[DFT-r2SCAN] Ni impurity at the (112̄4) symmetric tilt boundary with [11̄00] tilt axis in hexagonal close-packed Ru, most stable interstitial site, one solute atom per 0.65 nm² (remark: this method missed its lab check): ΔE_seg (bulk Ru substitutional reference, negative = exothermic segregation) = -0.12 eV